* ScNbO4 in Cmmm, +1.5% uniaxial strain along [100], other dimensions held: GGA-PBE energy relative to the unstrained cell 3.689 meV/atom, uniaxial stress, positive in tension 6.499 GPa
* MgCo6Si4Ge2 in P3m1, -2% biaxial strain in the (0001) plane: r²SCAN density of states within about 0.4 eV of the Fermi level 0.445 states/eV per atom, energy relative to the unstrained cell 12.81 meV/atom, mean in-plane stress, positive in tension -8.711 GPa